Formula	Symmetry	Functional	Remark	ΔH$_{mix}$ relative to KCdSbCl$_6$ (P312) and KCdSbBr$_6$ (P312) [meV atom⁻¹]
KCdSbBr5Cl	P1	LAK	doubtful: it includes the strain energy of another functional's geometry	-0.497